Calculated properties

- Nb₇Cu₆ (space group R-3m, No. 166): SevenNet-0 (machine-learned potential) bulk modulus 169 GPa